Simulation summary

At the GGA-PBEsol level, TiO<sub>2</sub> in the rutile structure with C occupying 1 of the Ti sites in 16 formula units (stress-free, space group Cm, the ideal rutile cell's axes a ≤ b) (remark: the same calculation in PBEsol on the r2SCAN+rVV10 structure missed its lab check) shows an optical permittivity along a of 6.57, an optical permittivity along b of 6.66 and an optical permittivity along c of 7.85.